DFT results

Within DFT-HSE06, tantalum molybdenum nitride (Ta3MoN4) (space group P-6m2) is found to have a heat of formation of -1.03 eV atom⁻¹. PtTe2 (space group P-3m1) (-1% uniaxial strain along [11-20]) was studied in r²SCAN-L, where its D(E) averaged from about 0.2 eV below to about 0.2 eV above EF equals 0.390 states/eV per atom, its mean Fermi speed equals 4.722 10⁵ m/s, its elastic strain energy equals 0.747 meV atom⁻¹ and its uniaxial stress (+ tensile, − compressive) equals -0.930 GPa. Within SevenNet-l3i5 (machine-learned potential), the Nb-Cr compound Nb6Cr (space group C2/m) (-1% uniaxial strain along [100]) is found to have an elastic strain energy of 0.357 meV atom⁻¹ and a uniaxial stress (+ tensile, − compressive) of -0.622 GPa. Within DFT-r2SCAN, Sc3TiBi2P2 (space group P3m1) is found to have a D(E) averaged from about 0.2 eV below to about 0.2 eV above EF of 0.704 states/eV per atom. Within DFT-PBEsol, the Ti-W-In compound Ti2WIn (space group P4/mmm) (+1% uniaxial strain along [110]) (remark: without LO-TO splitting) is found to have a maximum zone-center phonon frequency (no LO-TO splitting) of 287 1/cm. the Zr-Au-Al compound ZrAuAl5 (space group P4/mmm) was studied in DFT-r2SCAN, where its heat of formation equals -0.34 eV atom⁻¹. Ca2Pt2Sn (space group Immm) was studied in DFT-r2SCAN, where its unit-cell edge length a equals 4.450 Å, its lattice constant b equals 5.739 Å, its c lattice constant equals 8.844 Å, its crystal density equals 8.661 g/cm3 and its average nearest-neighbor distance equals 2.842 Å. Within DFT (LDA), NiPSe (space group Pmn21) is found to have a D(E) averaged from about 0.2 eV below to about 0.2 eV above EF of 0.528 states/eV per atom.